DFT results

- α-cristobalite SiO2(101) slab bearing 4.9 single silanols (≡Si-OH) per square nanometer of surface, band of the Si-O stretch of OH bonded to Hf and Si (mixed with the torsion of OH bonded to Si; 2 modes per cell) at the reacting site before the step Hf-O-H* + HfCl4 → Hf-O-HfCl3* + HCl (earlier: HfCl4 binds at O-H and loses Cl as HCl, then H2O replaces the grafted group's Cl with OH, releasing HCl (three times)), cell area 1.6 nm²: DFT-PBEsol (remark: not checked against measurements; rough, from few k-points) infrared intensity (per cell, summed over both in-plane directions) 240 km/mol
- H-passivated Si(100)-2×1 surface made up of H–Si–Si–H dimers, band of the antisymmetric C-H stretch of CH2 bonded to C and Si (mixed with the antisymmetric C-H stretch of CH2 bonded to two C; one mode per cell) at the reacting site after the step Si-H* + Si(nPr)(OMe)3 → Si-Si(nPr)(OMe)2* + MeOH, cell area 1.2 nm²: r2SCAN+rVV10 (remark: not checked against measurements; the product may have lower forms) infrared intensity (per cell, field normal to the surface) 5.4 km/mol
- β-Si3N4(0001) functionalized with NH2 at 6.0/nm² and NH at 6.0/nm², band of the scissor of NH2 bonded to Si (one mode per cell) at the reacting site before the step N-H* + SiCl4 → N-SiCl3* + HCl, cell area 1.5 nm²: DFT-PBEsol (remark: not checked against measurements; rough, from few k-points) infrared intensity (per cell, summed over both in-plane directions) 6.0 km/mol
- Ru(0001), with a quarter layer of O in hcp hollows (2×2), band of the C-H stretch of CH2 bonded to C and Ru (the lower in wavenumber of 2 such; one mode per cell) at the reacting site after the step Pt(MeCp)Me3 → C9H15Pt* + H* (Pt(MeCp)Me3 dissociates at a C-H bond of the ring's methyl), 1.0 nm² cell: r2SCAN+rVV10 (remark: not checked against measurements; the product may have lower forms) infrared intensity (per cell, field normal to the surface) 0.4 km/mol